PtPd3Ag2, (001) film, about 8 Å thick (on the ordered crystal's own axes)
functional: r2SCAN
N(E) within ~0.2 eV of EF: 1.009 states/eV per atom

triclinic WReTe4 (P-1, no. 2), freestanding sheet, layer count 1
functional: LDA
N(E) within ~0.2 eV of EF: 0.329 states/eV per atom

α-Cu3V2O8 (P-1), Cr substituting for Cu (4-fold site), 1 in 6
functional: PBEsol
remark: doubtful
substitution energy E_sub: -2.15 eV

hexagonal SrIn2N2(11-20) slab (P63/mmc, no. 194), 7.0 Å thick film
functional: HSE06
calculated VBM–CBM gap: 1.00 eV

tetragonal Y2RuNi3P4 (P-4m2, no. 115)
functional: vdW-DF-cx
N(E) within ~0.4 eV of EF: 0.438 states/eV per atom

Li2TlMnBr6 (P-1), neutral Br vacancy (site 2 of 3), 30-atom cell, from the pure elements
functional: r2SCAN
defect formation energy: 0.86 eV

Zn7S6Te (P1)
functional: WC
calculated widest band gap in the vicinity of the Fermi level: 1.184 eV
calculated energy gap between occupied and unoccupied states: 1.184 eV

hexagonal BaTiO3 (P63/mmc), W substituting for Ti (site 1 of 2), 1 in 6
functional: PBEsol
substitution energy E_sub: 3.32 eV

monoclinic FeCo4NiPd2 (Cm, no. 8)
functional: PET-OMat-S (machine-learned potential)
heat of formation: 0.06 eV per atom

Ge2AlTaO6, freestanding sheet
functional: r2SCAN
E_vac − E_VBM: 6.16 eV

keatite (SiO2) (P43212, no. 96), O-site Se (site 1 of 3), 1 of 24 replaced
functional: PBEsol
substitution energy E_sub: 4.32 eV

Ruddlesden-Popper Ba2SnO4 (I4/mmm, no. 139), O-site As (next to 1 Sn), 1 of 20 replaced
functional: r2SCAN
a: 4.197 Å
lattice constant c: 13.65 Å
avg. dopant–NN distance: 2.530 Å
change in cell volume per atom: 4.490 %

Pt2AgTe3 (P-3m1)
functional: r2SCAN
N(E) within ~0.4 eV of EF: 0.290 states/eV per atom

trigonal CsNaPbF6 (P312, no. 149)
functional: evGW0@r²SCAN
calculated widest band gap in the vicinity of the Fermi level: 8.412 eV
calculated energy gap between occupied and unoccupied states: 8.412 eV

tetragonal Pd4Au3Sn(100) slab (I4/mmm, no. 139), 8.4 Å thick film
functional: PBEsol
remark: doubtful
N(E) within ~0.2 eV of EF: 0.373 states/eV per atom

orthorhombic Y3GeC (Cmcm, no. 63)
functional: PBEsol
N(E) within ~0.4 eV of EF: 0.763 states/eV per atom
shear modulus (VRH average): 48.83 GPa
Young's modulus (Voigt–Reuss–Hill average): 122.0 GPa
polycrystalline Poisson's ratio ν (Hill average): 0.249
longitudinal sound speed in the polycrystalline material: 5.183 km/s
transverse elastic wave velocity in the polycrystal: 2.994 km/s

trigonal Nb2WSe2Te4 (P3m1, no. 156), neutral vacant Nb site (site 1 of 2), relative to the pure elements, supercell of 36 atoms
functional: r²SCAN+rVV10
defect formation energy: 2.40 eV

hexagonal Sc3GaO (P63/mmc, no. 194)
functional: SevenNet-l3i5 (machine-learned potential)
mean atomic volume: 16.8 Å³/atom

In3P2Sb (Cmc21), (110) surface, 4.2 Å film
functional: HISS+SOC
calculated VBM–CBM gap: 2.70 eV

monoclinic Ag2In2Se3Te (C2, no. 5), Te-site As, 1 of 4 replaced
functional: r2SCAN
a: 13.52 Å
unit-cell parameter b: 6.160 Å
lattice constant c: 6.227 Å
⟨dNN⟩ (dopant site, 4-fold coordination): 2.576 Å
change in cell volume per atom: -1.529 %

Fe6Ni8AlGa (Cmmm)
functional: PBEsol
ρ: 8.523 g/cm³
nearest-neighbor distance averaged over all atoms: 2.468 Å
a: 5.001 Å
unit-cell parameter b: 14.04 Å
lattice constant c: 5.002 Å
mean nearest-neighbour (NN) distance of gallium for a coordination number of 12: 2.503 Å

BaAl2S4, (100) film, about 8 Å thick (on the ordered crystal's own axes)
functional: HSE06
calculated VBM–CBM gap: 4.58 eV

Ta2MoGa (P4/mmm)
functional: r2SCAN
heat of formation: -0.20 eV per atom

Mo3Ir (Pm-3n), Hf substituting for Mo, 1 in 24
functional: PBEsol
N(E) within ~0.4 eV of EF: 1.071 states/eV per atom

Pb3SnS3Se (R3m), (11-20) surface, 6.3 Å film
functional: HSE06
remark: doubtful: the cell's symmetry or starting geometry may have kept it from a lower structure
E_vac − E_VBM: 4.64 eV

tetragonal Ti3Au5 (P4/mmm, no. 123)
functional: MACE-MPA-0 (machine-learned potential)
remark: without LO-TO splitting
top zone-centre optical mode: 214 1/cm

BeZnS2, slab cut parallel to the (11-20) plane, approx. thickness: 7 Å, orientation: {110} (parent cubic basis)
functional: PBEsol
E_vac − E_VBM: 6.30 eV

CoRh2Se3S (R-3m)
functional: HSE03
remark: doubtful: it includes the strain energy of another functional's geometry
CoRh2S4–CoRh2Se4 mixing energy (Fd-3m endmembers as reference): 7.269 meV per atom

ZnMnAsO (P4/nmm), neutral As vacancy, 32-atom cell, from the pure elements
functional: PBEsol
remark: doubtful
defect formation energy: 1.12 eV

tetragonal IrRh3 (I4/mmm, no. 139), Rh-site Au (site 1 of 2), 1 of 24 replaced
functional: PBEsol
N(E) within ~0.4 eV of EF: 1.182 states/eV per atom

tetragonal HfW3N2 (P4mm, no. 99)
functional: BLYP
N(E) within ~0.4 eV of EF: 0.328 states/eV per atom

FeAl3Si2 (Pbcn), Co substituting for Fe, 1 in 4
functional: HSE06
substitution energy E_sub: -0.82 eV